Q: What does GGA-PBEsol give for magnesium scandium selenide (P-42m, #111) (remark: without LO-TO splitting)?
A: The top zone-centre optical mode is 296 1/cm.

Q: What does PET-OMat-S (machine-learned potential) give for Ni2AuAgSn4 (P2/m, #10) (remark: without LO-TO splitting)?
A: The top zone-centre optical mode is 227 1/cm.

Q: What does GGA-PBEsol give for In6GaBi (P4/mmm) (remark: without LO-TO splitting)?
A: The top zone-centre optical mode is 113 1/cm.

Q: What does HSE give for TaFeAs (P-62m, #189) (remark: doubtful: it relaxed to a cell whose proportions differ from the given one's by over 8%; without LO-TO splitting)?
A: The top zone-centre optical mode is 298 1/cm.

Q: What does GGA-PBEsol give for Li2CaGeSe4 (I-42m, #121) (remark: without LO-TO splitting)?
A: The top zone-centre optical mode is 378 1/cm.

Task: estimate the GGA-PBEsol result for U2OsC2 (I4/mmm) (+2.4% biaxial strain in the (001) plane) (remark: without LO-TO splitting).
Answer: top zone-centre optical mode 662 1/cm

Q: What does PET-OMat-S (machine-learned potential) give for SnCd4S3Se2 (C2/m, #12) (remark: without LO-TO splitting)?
A: The top zone-centre optical mode is 214 1/cm.

Task: estimate the PET-OMAD-S (machine-learned potential) result for Ba2PtCu (P2_1/m, #11) (remark: without LO-TO splitting).
Answer: top zone-centre optical mode 149 1/cm